1. In2SbP (space group P4mm): r²SCAN+rVV10 mean atomic volume 26 A^3/atom